Al<sub>2</sub>Ca (space group Fd-3m), Al self-interstitial (Al<sub>i</sub>), most favourable hollow-site position identified, excluding dumbbell configurations by r2SCAN + dilute-defect thermodynamics with r2SCAN vibrations (remark: not checked against measurements) → log10 of the equilibrium defect concentration per lattice site at 400 °C in the stoichiometric crystal -19.0, base-10 logarithm of the equilibrium number of defects per lattice site at 400 °C in off-stoichiometric material with 0.2 at.% excess aluminum -16.8, base-10 logarithm of the equilibrium number of defects per lattice site at 400 °C in off-stoichiometric material with 0.2 at.% excess calcium -22.2
WSi<sub>2</sub> (space group I4/mmm), antisite Si on the W sublattice (Si<sub>W</sub>) by PBEsol + dilute-defect thermodynamics with r2SCAN vibrations (remark: not checked against measurements; may not be converged with the cell's size) → log10 of the equilibrium defect concentration per lattice site at 400 °C in the stoichiometric crystal -25.9, base-10 logarithm of the equilibrium number of defects per lattice site at 400 °C in off-stoichiometric material with 0.2 at.% excess silicon -7.6, base-10 logarithm of the equilibrium number of defects per lattice site at 400 °C in off-stoichiometric material with 0.2 at.% excess tungsten -55.4